First-principles data

1. Sc6FeInTe [P-6]: PBEsol net magnetic moment μ 0.00 Bohr magnetons per atom